Simulation summary

Q: What does RPBE ΔSCF on r2SCAN+rVV10 geometries give for a surface Mo atom (bonded to H and 10 Mo; level with the adsorbate-free surface's top heavy atom; one of 6 alike) beside reacted GeH4 (split into GeH (on Mo) and 3 × H (on Mo)) on Mo(110) (clean surface) (areal coverage of 0.89 per square nanometer) (remark: its lab check passed, but had no case like this; other products may be lower)?
A: The Fermi-referenced Mo 3d5/2 XPS binding energy calibrated to a single measured peak is 227.71 eV and the Mo 3d5/2 relative binding energy (substrate line set to zero) is -0.19 eV.